Relaxed structures from a DFT study of Au on B's site at the As core of the 30° Shockley partial in BAs (F-43m)

They can include metastable forms and reference structures, such as a clean host or a free molecule. Learned potentials proposed many of the starting structures, and made any amorphous part.

The defect in the dipole's cell (As288AuB287, charge -1, net moment 1 μB), relaxed in r2SCAN:
576
Lattice="18.0959 -16.6167 0.8433 17.1672 16.6167 -0.6945 0 0 13.5337" pbc="T T T"
As 10.586 7.995 -0.267
B 24.26 8.636 -0.212
B 12.548 8.668 -0.166
As 12.642 2.396 -0.058
Au 8.447 2.951 -0.063
As 14.528 5.174 -0.109
As 20.401 5.176 -0.091
B 16.484 5.862 -0.088
B 22.338 5.874 -0.137
As 16.466 7.934 -0.103
As 22.32 7.935 -0.147
B 18.42 8.62 -0.099
As 12.56 10.738 -0.147
As 18.424 10.69 -0.077
B 14.531 11.409 -0.085
B 20.375 11.375 -0.097
As 18.516 2.411 -0.015
B 14.588 3.099 -0.048
B 20.448 3.109 -0.044
As 20.397 13.442 -0.042
As 14.576 13.479 -0.019
B 16.548 14.169 0.005
As 16.669 -0.356 0.094
B 12.806 0.324 0.089
B 18.598 0.339 0.071
B 22.656 -2.405 0.224
As 10.911 -0.4 0.168
B 10.946 -2.481 0.26
As 24.708 -5.845 0.376
B 9.053 -5.3 0.402
As 9.052 -3.278 0.397
As 26.688 -3.015 0.42
As 7.092 -5.938 0.497
B 26.683 -5.125 0.469
B 5.168 -2.497 0.615
As 5.207 -0.407 0.746
B 28.709 -2.373 0.773
B 3.33 0.344 0.826
As 34.771 -0.355 0.968
B 32.854 0.352 1.015
As 3.502 2.431 1.016
B 5.494 3.091 1.049
As 5.601 5.182 1.13
As 28.853 -0.295 1.153
B 29.112 3.184 1.293
As 29.139 5.232 1.321
B 7.581 5.909 1.308
B 25.253 5.911 1.443
As 25.241 7.958 1.45
B 9.569 8.673 1.389
As 27.18 2.522 1.485
As 11.566 5.164 1.498
As 23.323 5.193 1.541
As 13.522 7.947 1.542
As 21.438 2.421 1.648
B 11.706 3.074 1.648
B 23.362 3.127 1.583
As 17.473 5.172 1.614
B 13.53 5.864 1.563
B 19.42 5.863 1.601
As 19.398 7.93 1.588
B 15.486 8.629 1.585
B 21.345 8.618 1.557
As 15.496 10.705 1.608
As 21.344 10.68 1.575
B 17.458 11.391 1.625
As 8.111 -0.551 1.739
B 21.535 0.35 1.73
As 9.855 2.244 1.72
As 15.588 2.408 1.674
B 17.528 3.101 1.665
As 17.497 13.464 1.686
B 19.453 14.157 1.677
As 15.785 -14.175 1.85
B 17.741 -13.477 1.84
As 13.757 -0.369 1.815
As 19.604 -0.35 1.764
As 25.398 -0.294 1.752
B 15.686 0.336 1.779
As 17.796 -11.405 1.901
B 19.759 -10.716 1.916
As 19.78 -8.64 1.945
B 15.867 -7.948 1.944
As 15.854 -5.881 1.935
B 17.8 -5.187 1.923
As 17.756 -3.117 1.876
B 13.844 -2.44 1.893
B 19.7 -2.422 1.872
B 9.972 0.232 1.897
B 13.914 -10.702 1.955
As 13.922 -8.641 1.975
B 21.745 -7.95 1.986
As 21.739 -5.871 1.971
B 11.95 -5.218 1.994
B 23.699 -5.166 2.035
As 11.919 -3.154 1.959
As 23.667 -3.089 1.965
B 25.62 -2.355 2.021
B 10.024 -7.981 2.077
As 10.017 -5.932 2.085
B 8.075 -2.562 2.081
As 25.683 -8.627 2.153
As 27.68 -5.847 2.209
B 6.122 -5.26 2.215
B 27.167 0.57 2.172
As 6.137 -3.209 2.252
B 29.668 -5.187 2.376
As 29.707 -3.11 2.45
B 6.35 0.313 2.394
B 31.71 -2.439 2.524
As 2.375 -0.366 2.499
B 0.458 0.348 2.549
As 31.902 -0.355 2.692
As 6.571 2.38 2.729
B 30.025 0.349 2.773
As 30.077 2.452 2.925
As 8.592 5.127 3.037
B 28.168 5.921 3.034
B 8.626 3.001 3.144
B 26.207 3.286 3.137
As 26.208 5.289 3.131
As 10.556 7.951 3.116
B 10.561 5.851 3.152
B 22.345 5.872 3.245
As 22.323 7.933 3.236
B 12.53 8.637 3.218
B 24.268 8.622 3.172
As 12.544 10.723 3.239
As 24.327 2.458 3.278
B 20.456 3.107 3.339
As 14.534 5.173 3.278
As 20.406 5.175 3.291
B 16.488 5.864 3.297
As 16.469 7.937 3.28
B 18.424 8.624 3.284
As 18.43 10.696 3.305
B 14.52 11.399 3.302
B 20.385 11.383 3.285
As 20.419 13.455 3.336
B 24.362 0.369 3.391
As 12.691 2.396 3.356
As 18.523 2.411 3.369
B 14.621 3.098 3.365
As 14.563 13.474 3.372
B 16.536 14.165 3.395
As 18.681 -14.178 3.527
As 16.689 -0.355 3.475
As 22.478 -0.336 3.461
B 12.766 0.318 3.506
B 18.62 0.34 3.451
B 14.843 -13.467 3.57
B 20.645 -13.481 3.551
As 14.879 -11.399 3.625
As 20.731 -11.407 3.609
B 16.829 -10.709 3.605
As 16.844 -8.639 3.63
B 18.798 -7.949 3.633
As 18.786 -5.877 3.623
B 14.873 -5.195 3.628
B 20.74 -5.185 3.644
As 14.833 -3.127 3.586
As 20.697 -3.114 3.589
B 16.768 -2.427 3.557
B 22.642 -2.404 3.611
As 10.847 -0.455 3.606
B 22.716 -10.73 3.659
As 11.005 -8.653 3.744
As 22.735 -8.64 3.693
B 12.947 -7.956 3.68
As 12.935 -5.897 3.674
B 10.948 -2.498 3.677
B 24.701 -7.924 3.802
As 24.708 -5.839 3.767
B 9.03 -5.242 3.793
As 9.02 -3.176 3.793
As 26.702 -3.028 3.799
As 7.092 -5.939 3.883
B 26.689 -5.131 3.852
B 5.208 -2.48 3.985
B 27.228 0.566 3.996
B 28.735 -2.39 4.135
As 5.347 -0.391 4.089
B 3.414 0.338 4.174
As 34.743 -0.358 4.377
As 28.984 -0.318 4.414
B 32.822 0.35 4.429
As 3.557 2.426 4.367
B 5.565 3.098 4.425
As 5.604 5.181 4.518
B 29.129 3.192 4.642
As 27.211 2.514 4.715
As 29.144 5.236 4.694
B 7.592 5.846 4.684
B 9.567 8.662 4.772
As 9.633 2.347 4.937
As 11.564 5.16 4.884
As 23.321 5.194 4.933
B 13.532 5.859 4.947
B 25.251 5.912 4.855
As 13.518 7.939 4.924
As 25.241 7.957 4.853
B 21.344 8.616 4.94
As 25.525 -0.278 5.012
As 21.435 2.421 5.04
B 11.613 3.075 4.972
B 23.357 3.129 4.974
As 17.478 5.173 4.997
B 19.422 5.863 4.983
As 19.399 7.93 4.971
B 15.485 8.625 4.967
As 15.497 10.7 4.989
As 21.34 10.677 4.96
B 17.461 11.389 5.006
B 21.516 0.35 5.139
As 15.61 2.409 5.064
B 17.543 3.102 5.055
As 17.502 13.462 5.064
B 19.462 14.158 5.051
As 15.774 -14.175 5.244
B 17.73 -13.476 5.232
As 13.783 -0.371 5.186
As 19.594 -0.351 5.168
B 15.704 0.335 5.154
As 17.793 -11.404 5.287
B 13.917 -10.698 5.334
B 19.758 -10.712 5.301
As 19.779 -8.637 5.329
B 15.867 -7.947 5.327
As 15.854 -5.881 5.32
B 17.799 -5.187 5.307
As 11.932 -3.172 5.346
As 17.755 -3.118 5.262
As 23.679 -3.074 5.345
B 13.852 -2.443 5.276
B 19.697 -2.422 5.259
B 9.812 0.286 5.268
As 13.923 -8.64 5.358
B 21.746 -7.949 5.369
As 21.742 -5.867 5.355
B 11.957 -5.23 5.38
B 23.705 -5.154 5.418
B 25.645 -2.341 5.385
As 25.696 -8.662 5.515
B 10.025 -7.986 5.451
As 10.021 -5.939 5.452
As 27.674 -5.853 5.593
B 6.115 -5.264 5.601
As 6.118 -3.214 5.648
B 8.047 -2.569 5.551
B 29.658 -5.188 5.765
As 29.692 -3.103 5.844
B 6.235 0.33 5.845
B 31.688 -2.435 5.916
As 8.038 -0.564 5.918
As 2.412 -0.364 5.854
B 0.493 0.346 5.908
As 31.8 -0.344 6.106
As 6.529 2.395 6.147
B 29.852 0.383 6.195
As 30.023 2.464 6.314
As 8.575 5.137 6.44
B 28.174 5.907 6.416
B 8.572 3.029 6.506
B 26.269 3.116 6.51
As 26.243 5.198 6.508
B 10.555 5.849 6.537
As 10.553 7.948 6.499
B 22.34 5.874 6.63
As 22.321 7.934 6.619
B 12.53 8.633 6.599
B 24.261 8.633 6.554
As 12.545 10.717 6.619
B 24.513 0.382 6.739
As 12.641 2.399 6.704
As 24.35 2.441 6.654
B 14.592 3.102 6.723
B 20.455 3.109 6.726
As 14.533 5.174 6.659
As 20.403 5.176 6.676
B 16.488 5.863 6.679
As 16.467 7.935 6.664
B 18.422 8.622 6.667
As 18.425 10.692 6.689
B 14.522 11.395 6.68
B 20.378 11.378 6.669
As 20.401 13.449 6.722
As 14.569 13.47 6.747
As 22.559 -0.333 6.821
B 18.602 0.339 6.84
As 18.526 2.411 6.756
B 16.542 14.163 6.77
As 18.705 -14.179 6.894
B 20.682 -13.484 6.912
B 16.765 -2.429 6.943
As 10.913 -0.397 6.936
As 16.675 -0.358 6.864
B 12.808 0.326 6.858
B 14.812 -13.473 6.956
As 14.869 -11.402 7.009
As 20.737 -11.408 6.987
B 16.822 -10.71 6.988
B 22.717 -10.731 7.047
As 16.841 -8.639 7.013
B 18.796 -7.947 7.016
As 18.787 -5.875 7.006
B 14.87 -5.197 7.014
B 20.743 -5.182 7.025
As 14.831 -3.129 6.973
As 20.703 -3.108 6.97
B 10.947 -2.484 7.033
B 22.654 -2.399 6.99
As 11 -8.655 7.128
As 22.735 -8.644 7.075
B 12.946 -7.964 7.065
As 12.933 -5.906 7.06
As 24.709 -5.85 7.142
B 24.709 -7.952 7.173
B 9.055 -5.308 7.17
B 26.683 -5.129 7.235
As 9.056 -3.288 7.169
As 26.687 -3.016 7.187
As 7.093 -5.943 7.263
B 5.175 -2.48 7.37
B 28.707 -2.375 7.539
As 5.223 -0.377 7.5
B 3.337 0.346 7.586
As 34.765 -0.359 7.729
B 32.85 0.35 7.778
As 3.533 2.432 7.76
B 5.547 3.105 7.833
As 28.851 -0.296 7.92
As 5.595 5.187 7.915
B 29.11 3.184 8.06
As 29.138 5.231 8.088
B 7.582 5.855 8.083
B 25.253 5.91 8.21
As 25.241 7.957 8.217
B 9.567 8.662 8.155
As 9.646 2.362 8.272
As 27.179 2.522 8.253
B 11.614 3.088 8.347
As 11.566 5.169 8.267
As 23.324 5.193 8.309
B 13.533 5.863 8.329
As 13.518 7.942 8.309
B 21.344 8.617 8.323
As 21.342 10.678 8.341
As 15.593 2.409 8.435
As 21.441 2.421 8.417
B 17.533 3.102 8.43
B 23.364 3.127 8.352
As 17.475 5.172 8.38
B 19.421 5.863 8.368
As 19.398 7.929 8.355
B 15.484 8.627 8.351
As 15.494 10.702 8.374
B 17.456 11.388 8.391
As 17.493 13.462 8.45
B 19.449 14.154 8.438
As 8.091 -0.57 8.518
As 19.607 -0.351 8.533
As 25.398 -0.293 8.519
B 15.688 0.337 8.545
B 21.536 0.351 8.499
As 15.778 -14.175 8.61
B 17.728 -13.476 8.594
As 17.758 -3.117 8.644
B 19.701 -2.422 8.639
As 13.757 -0.366 8.582
B 9.907 0.303 8.589
As 17.793 -11.404 8.664
B 13.914 -10.703 8.723
B 19.757 -10.712 8.679
As 13.922 -8.643 8.744
As 19.778 -8.637 8.708
B 15.867 -7.949 8.711
As 15.855 -5.882 8.703
As 21.737 -5.869 8.736
B 17.8 -5.188 8.69
As 11.922 -3.16 8.721
As 23.665 -3.085 8.727
B 13.845 -2.44 8.66
B 10.025 -7.984 8.845
B 21.742 -7.948 8.75
B 11.952 -5.224 8.758
B 23.697 -5.16 8.794
B 8.07 -2.577 8.85
B 25.62 -2.354 8.786
As 25.692 -8.656 8.901
As 10.018 -5.936 8.854
B 27.167 0.57 8.939
As 27.677 -5.853 8.972
B 6.12 -5.264 8.977
As 6.129 -3.215 9.011
B 29.665 -5.193 9.142
As 29.705 -3.113 9.215
B 6.333 0.304 9.175
B 31.709 -2.442 9.29
As 2.367 -0.368 9.256
B 0.452 0.346 9.305
As 31.901 -0.356 9.458
B 30.025 0.349 9.539
As 6.533 2.376 9.525
As 30.077 2.452 9.691
As 8.575 5.147 9.828
B 28.169 5.921 9.802
B 8.576 3.028 9.858
B 26.208 3.286 9.906
As 26.208 5.289 9.899
B 10.556 5.854 9.92
As 10.554 7.955 9.885
B 24.268 8.624 9.938
As 24.328 2.458 10.047
As 14.531 5.174 10.042
B 22.345 5.872 10.013
As 16.467 7.934 10.046
As 22.323 7.934 10.003
B 12.53 8.638 9.985
B 18.421 8.621 10.05
As 12.544 10.724 10.006
As 12.648 2.402 10.08
As 18.523 2.412 10.135
B 14.597 3.1 10.099
B 20.456 3.107 10.106
As 20.406 5.175 10.059
B 16.486 5.863 10.062
As 18.426 10.69 10.071
B 14.521 11.399 10.069
B 20.377 11.375 10.05
As 20.406 13.442 10.1
As 14.564 13.474 10.138
As 16.688 -0.355 10.241
As 22.479 -0.335 10.228
B 18.62 0.34 10.217
B 24.363 0.369 10.159
B 16.537 14.165 10.161
As 18.67 -14.178 10.267
B 14.843 -13.467 10.335
B 20.625 -13.478 10.28
B 16.768 -2.427 10.324
As 10.822 -0.421 10.326
B 12.749 0.327 10.259
As 14.879 -11.4 10.392
As 20.724 -11.404 10.369
B 16.828 -10.709 10.37
B 22.706 -10.721 10.437
As 16.843 -8.639 10.397
B 12.947 -7.956 10.447
B 18.797 -7.949 10.399
As 12.935 -5.897 10.44
As 18.786 -5.877 10.39
B 14.873 -5.195 10.395
B 20.74 -5.185 10.41
As 14.833 -3.127 10.352
As 20.697 -3.114 10.356
B 10.938 -2.484 10.41
B 22.642 -2.404 10.377
As 11.006 -8.653 10.512
As 22.73 -8.634 10.457
B 24.698 -7.918 10.544
As 24.706 -5.835 10.515
As 7.09 -5.937 10.649
B 9.029 -5.241 10.559
B 26.688 -5.129 10.613
As 9.016 -3.173 10.562
As 26.703 -3.027 10.562
B 5.19 -2.508 10.74
As 5.304 -0.438 10.841
B 27.229 0.566 10.763
B 28.736 -2.389 10.9
B 3.39 0.333 10.928
As 34.744 -0.358 11.141
As 3.489 2.429 11.091
As 28.986 -0.318 11.18
B 32.823 0.35 11.193
B 5.446 3.1 11.152
As 5.595 5.188 11.29
B 29.132 3.192 11.41
B 7.577 5.93 11.443
As 9.716 2.293 11.522
As 27.213 2.514 11.483
As 29.145 5.236 11.461
B 9.568 8.679 11.537
B 25.251 5.914 11.622
As 25.24 7.96 11.62
B 11.621 3.085 11.721
B 23.356 3.129 11.742
As 11.558 5.175 11.655
As 23.321 5.195 11.701
B 13.529 5.862 11.712
B 19.42 5.862 11.75
As 13.52 7.945 11.693
As 19.397 7.929 11.737
B 15.486 8.627 11.733
B 21.342 8.616 11.707
As 21.338 10.677 11.726
As 25.526 -0.279 11.779
As 15.59 2.409 11.817
As 21.434 2.421 11.808
B 17.53 3.102 11.813
As 17.474 5.172 11.763
As 15.498 10.703 11.757
B 17.461 11.389 11.773
As 17.503 13.463 11.831
B 19.462 14.155 11.819
As 13.771 -0.366 11.945
As 19.593 -0.351 11.935
B 15.695 0.337 11.914
B 21.516 0.349 11.907
As 15.777 -14.175 12.007
B 17.734 -13.476 11.991
As 17.754 -3.117 12.029
B 13.847 -2.439 12.036
B 19.697 -2.422 12.026
B 9.809 0.281 12.009
As 17.792 -11.404 12.052
B 13.918 -10.698 12.102
B 19.755 -10.713 12.067
As 13.923 -8.639 12.126
As 19.779 -8.637 12.095
B 15.868 -7.947 12.095
B 21.744 -7.945 12.136
As 15.854 -5.881 12.087
As 21.742 -5.866 12.12
B 11.953 -5.22 12.138
B 17.799 -5.187 12.074
As 11.924 -3.156 12.098
As 23.68 -3.077 12.109
B 10.025 -7.983 12.218
As 10.019 -5.935 12.218
B 23.706 -5.159 12.179
B 25.646 -2.342 12.151
As 25.68 -8.615 12.257
B 8.042 -2.547 12.317
As 27.677 -5.842 12.357
B 6.114 -5.262 12.367
As 6.114 -3.213 12.413
B 29.662 -5.18 12.531
As 29.695 -3.098 12.611
As 2.407 -0.366 12.623
B 6.136 0.262 12.586
B 31.692 -2.432 12.683
As 8.012 -0.531 12.685
B 0.49 0.347 12.676
As 6.248 2.289 12.81
As 31.804 -0.342 12.874
B 29.855 0.383 12.962
As 30.028 2.464 13.082
As 8.592 5.358 13.164
B 28.174 5.908 13.183
B 26.269 3.116 13.276
As 26.243 5.199 13.274
B 10.571 5.926 13.296
As 24.349 2.44 13.421
B 24.513 0.381 13.506
As 22.56 -0.336 13.588
As 18.699 -14.179 13.662
B 14.82 -13.473 13.724
B 20.668 -13.486 13.679
As 14.826 -3.126 13.736
As 20.703 -3.109 13.737
B 16.761 -2.427 13.708
As 14.871 -11.402 13.777
As 20.733 -11.41 13.753
B 16.825 -10.712 13.756
B 22.709 -10.726 13.813
As 16.843 -8.64 13.781
As 22.734 -8.64 13.841
B 12.944 -7.958 13.831
B 18.798 -7.949 13.784
As 12.929 -5.897 13.824
As 18.788 -5.876 13.773
B 14.868 -5.195 13.779
B 20.744 -5.182 13.793
As 11 -8.653 13.895
B 24.705 -7.938 13.94
